Computed values

We ran r2SCAN+U on Co₂F₆Ni (P4₂/mnm, no. 136) and found that its total magnetic moment per atom is 0.00 μB/atom.
We ran r²SCAN on K2Zn3RuF12 (R-3m) and found that its total magnetic moment per atom is 0.11 μB/atom.
When Ba₂O₁₈Ru₇ (P1̄, no. 2) is calculated with r²SCAN, the total magnetic moment per atom is 0.00 μB/atom.
When Rb2NaVOF5 (I4mm) is calculated with r2SCAN+U, the total magnetic moment per atom is 0.10 μB/atom.
We ran r2SCAN+rVV10 on YbMn2Sb2 (P-3m1) and found that its total magnetic moment per atom is 0.00 μB/atom.
When Cl₃FeNa (P2₁/m, no. 11) is calculated with r2SCAN+U+rVV10, the total magnetic moment per atom is 0.00 μB/atom.
When Ba₅In₆Sr (Immm, no. 71) is calculated with r²SCAN, the total magnetic moment per atom is 0.00 μB/atom.
When CrMg₁₄NiO₁₆ (Pmmm, no. 47) is calculated with r2SCAN+U, the total magnetic moment per atom is 0.00 μB/atom.
When Fe5Ga3 (Cmmm) is calculated with r²SCAN, the total magnetic moment per atom is 1.63 μB/atom.
We ran r²SCAN on Ag₂K₂NpS₄ (C2/m, no. 12) and found that its total magnetic moment per atom is 0.00 μB/atom.
When Ag₃F₆Pd (P2₁/c, no. 14) is calculated with r²SCAN, the total magnetic moment per atom is 0.10 μB/atom.
When FeGe₂Rh (Pmc2₁, no. 26) is calculated with r²SCAN, the total magnetic moment per atom is 0.00 μB/atom.
We ran r2SCAN+U on K3Cu2MgF9 (Pmmm) and found that its total magnetic moment per atom is 0.00 μB/atom.
We ran r²SCAN on MnRbS₃Zr (Cmcm, no. 63) and found that its total magnetic moment per atom is 0.67 μB/atom.
We ran r2SCAN+rVV10 on Ba₂CrSe₄ (Pnma, no. 62) and found that its total magnetic moment per atom is 0.29 μB/atom.
We ran r²SCAN on AuMn₂Ti₃ (P4/mmm, no. 123) and found that its total magnetic moment per atom is 0.00 μB/atom.
We ran r²SCAN on MnPtZn₂ (Fm3̄m, no. 225) and found that its total magnetic moment per atom is 0.97 μB/atom.
When IrO₆PuSr (P3̄1c, no. 163) is calculated with r²SCAN, the total magnetic moment per atom is 0.00 μB/atom.
We ran r²SCAN on AmBaKO₆W (F4̄3m, no. 216) and found that its total magnetic moment per atom is 0.60 μB/atom.
When Cs₃IrNaO₆ (R3̄c, no. 167) is calculated with r²SCAN, the total magnetic moment per atom is 0.00 μB/atom.
We ran r²SCAN on CuMn₅Pt₆ (Immm, no. 71) and found that its total magnetic moment per atom is 0.00 μB/atom.
We ran r2SCAN+U on Br₆InNpRb₂ (P2₁/c, no. 14) and found that its total magnetic moment per atom is 0.40 μB/atom.
When O₁₂SbTl₂U₃ (C2/m, no. 12) is calculated with r2SCAN+U, the total magnetic moment per atom is 0.06 μB/atom.
We ran r²SCAN on CoCuHfZr (F4̄3m, no. 216) and found that its total magnetic moment per atom is 0.10 μB/atom.
We ran r²SCAN on Ni5Pt4 (I4/mmm) and found that its total magnetic moment per atom is 0.65 μB/atom.
When MoTe₃ (P2₁/c, no. 14) is calculated with r2SCAN+rVV10, the total magnetic moment per atom is 0.00 μB/atom.
We ran r²SCAN on Co₄Hf₅Rh (P4/mmm, no. 123) and found that its total magnetic moment per atom is 0.45 μB/atom.
We ran r²SCAN on MnN₂Ni (I4̄2d, no. 122) and found that its total magnetic moment per atom is 0.25 μB/atom.
We ran r²SCAN on Fe₄NaSb₁₂ skutterudite and found that its total magnetic moment per atom is 0.00 μB/atom.
When Sn₄Ti₅ (P6₃/mcm, no. 193) is calculated with r²SCAN, the total magnetic moment per atom is 0.09 μB/atom.
When Fe₁₀O₁₁ (P1̄, no. 2) is calculated with r2SCAN+U, the total magnetic moment per atom is 0.00 μB/atom.
We ran r²SCAN on AuB₂Y₂ (Cmmm, no. 65) and found that its total magnetic moment per atom is 0.05 μB/atom.